the gas-phase dissociation InF3(SMe2)⁻ → InF3⁻ + Me2S by ωB97M-V//ωB97X-D3(BJ) (remark: not checked against measurements) -> 0 K dissociation energy 0.24 eV
gas-phase reaction O2CH⁻ → CO2⁻ + H, parent molecule: the neutral radical of the formato ligand by ωB97M-V//ωB97X-D3(BJ) (remark: not checked against measurements) -> 0 K dissociation energy 3.46 eV
gas-phase dissociation Si(NMe2)2(OEt)⁺ → Si(NMe2)(OEt) + NMe2⁺ by ωB97M-V//ωB97X-D3(BJ) (remark: not checked against measurements; a ground state's spin is unsure; the ion is taken intact, though it has a lower isomer) -> 0 K dissociation energy 5.45 eV
gas-phase dissociation NiF(dmamp)⁻ → NiF + dmamp⁻, dmamp: 1-dimethylamino-2-methyl-2-propoxo by ωB97M-V//ωB97X-D3(BJ) (remark: not checked against measurements) -> 0 K dissociation energy 3.44 eV